Simulation summary

Co3Pt5 (Cmmm, No. 65) by DFT-r2SCAN => energy of formation -0.13 eV/atom